formula & system & method & remark & equilibrium charge state for EF = E_VBM of a-InGaZn4O7 [e] & thermodynamically stable charge state for EF at the a-InGaZn4O7 CBM [e] \\
\hline
oxygen interstitial near the heterointerface of an amorphous Al2O3 film on amorphous InGaZn4O7 & 6.4 Å into the amorphous InGaZn4O7 from interface 2, bonded to 3 In at charge 0, bonded to 3 In at charge -2 & HISS & one site in one model; shallow levels aren't counted; includes a wider rearrangement of the stack; the defect moves or rebonds away from this site; its depth differs with its charge & 0.00 & -2 \\
V_O complex with 2 N replacing 2 neighboring O, near the a-HfO2/a-InGaZn4O7 interface & 0.2 Å into the amorphous HfO2 from interface 1 & HSE06 hybrid DFT & one site in one model; shallow levels aren't counted; involves a charge at which two N have bonded as N2 or its anion; the defect moves or rebonds away from this site; its depth differs with its charge & 6 & 5 \\